compound, system, functional, result
an isolated pair of neutral He and Kr atoms, lowest electronic state found, scalar-relativistic r²SCAN, energy of the highest occupied orbital at an internuclear distance of 0.3 Å -3.25 eV; energy of the highest occupied orbital at an internuclear distance of 0.35 Å -3.21 eV; energy of the highest occupied orbital at an internuclear distance of 0.4 Å -3.13 eV; energy of the highest occupied orbital at an internuclear distance of 0.45 Å -3.09 eV; energy of the highest occupied orbital at an internuclear distance of 0.5 Å -3.13 eV; energy of the highest occupied orbital at an internuclear distance of 0.6 Å -3.24 eV
isolated system of one neutral calcium atom and one neutral hafnium atom, energetically lowest electronic state obtained, scalar-relativistic r²SCAN, energy of the highest occupied orbital at an internuclear distance of 2.2 Å -2.74 eV; energy of the highest occupied orbital at an internuclear distance of 2.4 Å -2.89 eV; energy of the highest occupied orbital at an internuclear distance of 2.6 Å -3.15 eV; energy of the highest occupied orbital at an internuclear distance of 2.8 Å -3.18 eV
isolated system of one neutral phosphorus atom and one neutral lead atom, energetically lowest electronic state obtained, scalar-relativistic r²SCAN, energy of the highest occupied orbital at an internuclear distance of 0.3 Å -2.30 eV; energy of the highest occupied orbital at an internuclear distance of 0.35 Å -2.29 eV; energy of the highest occupied orbital at an internuclear distance of 0.4 Å -2.11 eV; energy of the highest occupied orbital at an internuclear distance of 0.45 Å -2.60 eV; energy of the highest occupied orbital at an internuclear distance of 0.5 Å -3.00 eV; energy of the highest occupied orbital at an internuclear distance of 0.6 Å -2.84 eV
isolated system of one neutral magnesium atom and one neutral palladium atom, energetically lowest electronic state obtained, scalar-relativistic r²SCAN, energy of the highest occupied orbital at an internuclear distance of 0.2 Å -5.45 eV; energy of the highest occupied orbital at an internuclear distance of 0.25 Å -5.28 eV; energy of the highest occupied orbital at an internuclear distance of 0.3 Å -5.14 eV; energy of the highest occupied orbital at an internuclear distance of 0.35 Å -4.98 eV; energy of the highest occupied orbital at an internuclear distance of 0.4 Å -4.69 eV; energy of the highest occupied orbital at an internuclear distance of 0.45 Å -4.62 eV
isolated neutral Ru–Ru atom pair, energetically lowest electronic state obtained, scalar-relativistic r²SCAN, energy of the highest occupied orbital at an internuclear distance of 0.7 Å -4.32 eV; energy of the highest occupied orbital at an internuclear distance of 0.8 Å -4.16 eV; energy of the highest occupied orbital at an internuclear distance of 0.9 Å -4.33 eV; energy of the highest occupied orbital at an internuclear distance of 1 Å -4.31 eV; energy of the highest occupied orbital at an internuclear distance of 1.1 Å -3.67 eV; energy of the highest occupied orbital at an internuclear distance of 1.2 Å -3.72 eV
an isolated pair of neutral H and Pb atoms, lowest electronic state found, scalar-relativistic r²SCAN, energy of the highest occupied orbital at an internuclear distance of 0.3 Å -5.38 eV; energy of the highest occupied orbital at an internuclear distance of 0.35 Å -5.34 eV; energy of the highest occupied orbital at an internuclear distance of 0.4 Å -5.31 eV; energy of the highest occupied orbital at an internuclear distance of 0.45 Å -5.30 eV; energy of the highest occupied orbital at an internuclear distance of 0.5 Å -5.28 eV; energy of the highest occupied orbital at an internuclear distance of 0.6 Å -5.23 eV
isolated system of one neutral carbon atom and one neutral arsenic atom, energetically lowest electronic state obtained, scalar-relativistic r²SCAN, energy of the highest occupied orbital at an internuclear distance of 0.9 Å -3.80 eV; energy of the highest occupied orbital at an internuclear distance of 1 Å -5.23 eV; energy of the highest occupied orbital at an internuclear distance of 1.1 Å -6.31 eV; energy of the highest occupied orbital at an internuclear distance of 1.2 Å -7.00 eV; energy of the highest occupied orbital at an internuclear distance of 1.3 Å -7.46 eV; energy of the highest occupied orbital at an internuclear distance of 1.4 Å -7.77 eV
isolated system of one neutral potassium atom and one neutral chromium atom, energetically lowest electronic state obtained, scalar-relativistic r²SCAN, energy of the highest occupied orbital at an internuclear distance of 0.5 Å -3.43 eV; energy of the highest occupied orbital at an internuclear distance of 0.6 Å -3.92 eV; energy of the highest occupied orbital at an internuclear distance of 0.7 Å -6.24 eV; energy of the highest occupied orbital at an internuclear distance of 0.8 Å -5.10 eV; energy of the highest occupied orbital at an internuclear distance of 0.9 Å -5.11 eV; energy of the highest occupied orbital at an internuclear distance of 1 Å -4.41 eV
an isolated pair of neutral Al and Ir atoms, lowest electronic state found, scalar-relativistic r²SCAN, energy of the highest occupied orbital at an internuclear distance of 0.25 Å -3.95 eV; energy of the highest occupied orbital at an internuclear distance of 0.3 Å -3.00 eV; energy of the highest occupied orbital at an internuclear distance of 0.35 Å -4.08 eV; energy of the highest occupied orbital at an internuclear distance of 0.4 Å -3.44 eV; energy of the highest occupied orbital at an internuclear distance of 0.45 Å -4.85 eV; energy of the highest occupied orbital at an internuclear distance of 0.5 Å -5.00 eV
an isolated pair of neutral Co and Sb atoms, lowest electronic state found, scalar-relativistic r²SCAN, energy of the highest occupied orbital at an internuclear distance of 2.2 Å -4.93 eV
isolated system of one neutral tin atom and one neutral lutetium atom, energetically lowest electronic state obtained, scalar-relativistic r²SCAN, energy of the highest occupied orbital at an internuclear distance of 0.9 Å -4.06 eV; energy of the highest occupied orbital at an internuclear distance of 1 Å -4.09 eV; energy of the highest occupied orbital at an internuclear distance of 1.1 Å -4.31 eV; energy of the highest occupied orbital at an internuclear distance of 1.2 Å -4.11 eV; energy of the highest occupied orbital at an internuclear distance of 1.3 Å -4.53 eV; energy of the highest occupied orbital at an internuclear distance of 1.4 Å -4.46 eV
isolated system of one neutral boron atom and one neutral iron atom, energetically lowest electronic state obtained, scalar-relativistic r²SCAN, energy of the highest occupied orbital at an internuclear distance of 0.8 Å -3.04 eV; energy of the highest occupied orbital at an internuclear distance of 0.9 Å -3.97 eV; energy of the highest occupied orbital at an internuclear distance of 1 Å -3.64 eV; energy of the highest occupied orbital at an internuclear distance of 1.1 Å -3.42 eV; energy of the highest occupied orbital at an internuclear distance of 1.2 Å -3.34 eV; energy of the highest occupied orbital at an internuclear distance of 1.3 Å -3.31 eV
isolated system of one neutral strontium atom and one neutral zirconium atom, energetically lowest electronic state obtained, scalar-relativistic r²SCAN, energy of the highest occupied orbital at an internuclear distance of 0.3 Å -4.46 eV; energy of the highest occupied orbital at an internuclear distance of 0.35 Å -4.41 eV; energy of the highest occupied orbital at an internuclear distance of 0.4 Å -4.66 eV; energy of the highest occupied orbital at an internuclear distance of 0.45 Å -5.51 eV; energy of the highest occupied orbital at an internuclear distance of 0.5 Å -4.52 eV; energy of the highest occupied orbital at an internuclear distance of 0.6 Å -4.55 eV
an isolated pair of neutral Be and K atoms, lowest electronic state found, scalar-relativistic r²SCAN, energy of the highest occupied orbital at an internuclear distance of 0.07 Å -3.57 eV; energy of the highest occupied orbital at an internuclear distance of 0.1 Å -3.36 eV; energy of the highest occupied orbital at an internuclear distance of 0.125 Å -3.29 eV; energy of the highest occupied orbital at an internuclear distance of 0.15 Å -3.26 eV; energy of the highest occupied orbital at an internuclear distance of 0.2 Å -3.23 eV; energy of the highest occupied orbital at an internuclear distance of 0.25 Å -3.17 eV
isolated system of one neutral argon atom and one neutral copper atom, energetically lowest electronic state obtained, scalar-relativistic r²SCAN, energy of the highest occupied orbital at an internuclear distance of 1.1 Å -3.80 eV; energy of the highest occupied orbital at an internuclear distance of 1.2 Å -3.82 eV; energy of the highest occupied orbital at an internuclear distance of 1.3 Å -3.82 eV; energy of the highest occupied orbital at an internuclear distance of 1.4 Å -3.81 eV; energy of the highest occupied orbital at an internuclear distance of 1.5 Å -3.81 eV; energy of the highest occupied orbital at an internuclear distance of 1.6 Å -3.84 eV
an isolated pair of neutral F and Ne atoms, lowest electronic state found, scalar-relativistic r²SCAN, energy of the highest occupied orbital at an internuclear distance of 0.3 Å -4.25 eV; energy of the highest occupied orbital at an internuclear distance of 0.35 Å -5.49 eV; energy of the highest occupied orbital at an internuclear distance of 0.4 Å -4.25 eV; energy of the highest occupied orbital at an internuclear distance of 0.45 Å -3.56 eV; energy of the highest occupied orbital at an internuclear distance of 0.5 Å -3.28 eV; energy of the highest occupied orbital at an internuclear distance of 0.6 Å -2.87 eV
isolated system of one neutral niobium atom and one neutral iodine atom, energetically lowest electronic state obtained, scalar-relativistic r²SCAN, energy of the highest occupied orbital at an internuclear distance of 0.8 Å -3.80 eV; energy of the highest occupied orbital at an internuclear distance of 0.9 Å -3.78 eV; energy of the highest occupied orbital at an internuclear distance of 1 Å -3.53 eV; energy of the highest occupied orbital at an internuclear distance of 1.1 Å -3.62 eV; energy of the highest occupied orbital at an internuclear distance of 1.2 Å -3.84 eV; energy of the highest occupied orbital at an internuclear distance of 1.3 Å -3.79 eV
isolated system of one neutral strontium atom and one neutral xenon atom, energetically lowest electronic state obtained, scalar-relativistic r²SCAN, energy of the highest occupied orbital at an internuclear distance of 0.35 Å -3.97 eV; energy of the highest occupied orbital at an internuclear distance of 0.4 Å -3.37 eV; energy of the highest occupied orbital at an internuclear distance of 0.45 Å -4.37 eV; energy of the highest occupied orbital at an internuclear distance of 0.5 Å -4.67 eV; energy of the highest occupied orbital at an internuclear distance of 0.6 Å -3.98 eV; energy of the highest occupied orbital at an internuclear distance of 0.7 Å -3.44 eV
isolated system of one neutral magnesium atom and one neutral antimony atom, energetically lowest electronic state obtained, scalar-relativistic r²SCAN, energy of the highest occupied orbital at an internuclear distance of 1.2 Å -5.85 eV; energy of the highest occupied orbital at an internuclear distance of 1.3 Å -5.67 eV; energy of the highest occupied orbital at an internuclear distance of 1.4 Å -5.49 eV; energy of the highest occupied orbital at an internuclear distance of 1.5 Å -5.30 eV; energy of the highest occupied orbital at an internuclear distance of 1.6 Å -5.35 eV; energy of the highest occupied orbital at an internuclear distance of 1.8 Å -4.93 eV
isolated system of one neutral germanium atom and one neutral lead atom, energetically lowest electronic state obtained, scalar-relativistic r²SCAN, energy of the highest occupied orbital at an internuclear distance of 1.4 Å -6.25 eV; energy of the highest occupied orbital at an internuclear distance of 1.5 Å -6.06 eV; energy of the highest occupied orbital at an internuclear distance of 1.6 Å -5.89 eV; energy of the highest occupied orbital at an internuclear distance of 1.8 Å -5.57 eV; energy of the highest occupied orbital at an internuclear distance of 2 Å -5.19 eV; energy of the highest occupied orbital at an internuclear distance of 2.2 Å -4.86 eV
isolated system of one neutral palladium atom and one neutral iodine atom, energetically lowest electronic state obtained, scalar-relativistic r²SCAN, energy of the highest occupied orbital at an internuclear distance of 0.35 Å -4.28 eV; energy of the highest occupied orbital at an internuclear distance of 0.4 Å -4.62 eV; energy of the highest occupied orbital at an internuclear distance of 0.45 Å -4.42 eV; energy of the highest occupied orbital at an internuclear distance of 0.5 Å -3.98 eV; energy of the highest occupied orbital at an internuclear distance of 0.6 Å -3.64 eV; energy of the highest occupied orbital at an internuclear distance of 0.7 Å -2.80 eV
isolated system of one neutral oxygen atom and one neutral thallium atom, energetically lowest electronic state obtained, scalar-relativistic r²SCAN, energy of the highest occupied orbital at an internuclear distance of 1.1 Å -2.43 eV; energy of the highest occupied orbital at an internuclear distance of 1.2 Å -3.31 eV; energy of the highest occupied orbital at an internuclear distance of 1.3 Å -4.20 eV; energy of the highest occupied orbital at an internuclear distance of 1.4 Å -4.98 eV; energy of the highest occupied orbital at an internuclear distance of 1.5 Å -5.60 eV; energy of the highest occupied orbital at an internuclear distance of 1.6 Å -6.09 eV
an isolated pair of neutral Ga and Mo atoms, lowest electronic state found, scalar-relativistic r²SCAN, energy of the highest occupied orbital at an internuclear distance of 0.3 Å -3.66 eV; energy of the highest occupied orbital at an internuclear distance of 0.35 Å -3.55 eV; energy of the highest occupied orbital at an internuclear distance of 0.4 Å -3.98 eV; energy of the highest occupied orbital at an internuclear distance of 0.45 Å -4.02 eV; energy of the highest occupied orbital at an internuclear distance of 0.5 Å -4.48 eV; energy of the highest occupied orbital at an internuclear distance of 0.6 Å -4.15 eV
isolated system of one neutral calcium atom and one neutral silver atom, energetically lowest electronic state obtained, scalar-relativistic r²SCAN, energy of the highest occupied orbital at an internuclear distance of 0.25 Å -3.76 eV; energy of the highest occupied orbital at an internuclear distance of 0.3 Å -5.20 eV; energy of the highest occupied orbital at an internuclear distance of 0.35 Å -5.93 eV; energy of the highest occupied orbital at an internuclear distance of 0.4 Å -4.02 eV; energy of the highest occupied orbital at an internuclear distance of 0.45 Å -1.32 eV; energy of the highest occupied orbital at an internuclear distance of 0.5 Å -2.41 eV
isolated system of one neutral tellurium atom and one neutral barium atom, energetically lowest electronic state obtained, scalar-relativistic r²SCAN, energy of the highest occupied orbital at an internuclear distance of 1.4 Å -2.04 eV; energy of the highest occupied orbital at an internuclear distance of 1.5 Å -2.78 eV; energy of the highest occupied orbital at an internuclear distance of 1.6 Å -2.78 eV; energy of the highest occupied orbital at an internuclear distance of 1.8 Å -2.97 eV; energy of the highest occupied orbital at an internuclear distance of 2 Å -2.66 eV; energy of the highest occupied orbital at an internuclear distance of 2.2 Å -3.23 eV
isolated system of one neutral titanium atom and one neutral vanadium atom, energetically lowest electronic state obtained, scalar-relativistic r²SCAN, energy of the highest occupied orbital at an internuclear distance of 1.8 Å -3.52 eV
an isolated pair of neutral O and Hf atoms, lowest electronic state found, scalar-relativistic r²SCAN, energy of the highest occupied orbital at an internuclear distance of 0.5 Å -3.23 eV; energy of the highest occupied orbital at an internuclear distance of 0.6 Å -4.28 eV; energy of the highest occupied orbital at an internuclear distance of 0.7 Å -3.53 eV; energy of the highest occupied orbital at an internuclear distance of 0.8 Å -2.47 eV; energy of the highest occupied orbital at an internuclear distance of 0.9 Å -3.22 eV; energy of the highest occupied orbital at an internuclear distance of 1 Å -3.03 eV
isolated system of one neutral hydrogen atom and one neutral krypton atom, energetically lowest electronic state obtained, scalar-relativistic r²SCAN, energy of the highest occupied orbital at an internuclear distance of 0.25 Å -2.46 eV; energy of the highest occupied orbital at an internuclear distance of 0.3 Å -2.46 eV; energy of the highest occupied orbital at an internuclear distance of 0.35 Å -2.46 eV; energy of the highest occupied orbital at an internuclear distance of 0.4 Å -2.46 eV; energy of the highest occupied orbital at an internuclear distance of 0.45 Å -2.46 eV; energy of the highest occupied orbital at an internuclear distance of 0.5 Å -2.46 eV
isolated system of one neutral bromine atom and one neutral rubidium atom, energetically lowest electronic state obtained, scalar-relativistic r²SCAN, energy of the highest occupied orbital at an internuclear distance of 1.3 Å -2.88 eV; energy of the highest occupied orbital at an internuclear distance of 1.4 Å -2.83 eV; energy of the highest occupied orbital at an internuclear distance of 1.5 Å -2.88 eV; energy of the highest occupied orbital at an internuclear distance of 1.6 Å -2.67 eV; energy of the highest occupied orbital at an internuclear distance of 1.8 Å -3.02 eV; energy of the highest occupied orbital at an internuclear distance of 2 Å -3.96 eV
isolated system of one neutral germanium atom and one neutral ruthenium atom, energetically lowest electronic state obtained, scalar-relativistic r²SCAN, energy of the highest occupied orbital at an internuclear distance of 0.7 Å -4.38 eV; energy of the highest occupied orbital at an internuclear distance of 0.8 Å -4.32 eV; energy of the highest occupied orbital at an internuclear distance of 0.9 Å -4.21 eV; energy of the highest occupied orbital at an internuclear distance of 1 Å -4.14 eV; energy of the highest occupied orbital at an internuclear distance of 1.1 Å -3.93 eV; energy of the highest occupied orbital at an internuclear distance of 1.2 Å -3.62 eV
isolated system of one neutral neon atom and one neutral thallium atom, energetically lowest electronic state obtained, scalar-relativistic r²SCAN, energy of the highest occupied orbital at an internuclear distance of 0.6 Å -4.39 eV; energy of the highest occupied orbital at an internuclear distance of 0.7 Å -4.03 eV; energy of the highest occupied orbital at an internuclear distance of 0.8 Å -3.63 eV; energy of the highest occupied orbital at an internuclear distance of 0.9 Å -3.51 eV; energy of the highest occupied orbital at an internuclear distance of 1 Å -4.16 eV; energy of the highest occupied orbital at an internuclear distance of 1.1 Å -3.81 eV
isolated system of one neutral nitrogen atom and one neutral zinc atom, energetically lowest electronic state obtained, scalar-relativistic r²SCAN, energy of the highest occupied orbital at an internuclear distance of 0.9 Å -6.41 eV; energy of the highest occupied orbital at an internuclear distance of 1 Å -6.32 eV; energy of the highest occupied orbital at an internuclear distance of 1.1 Å -6.56 eV; energy of the highest occupied orbital at an internuclear distance of 1.2 Å -6.25 eV; energy of the highest occupied orbital at an internuclear distance of 1.3 Å -5.95 eV; energy of the highest occupied orbital at an internuclear distance of 1.4 Å -5.68 eV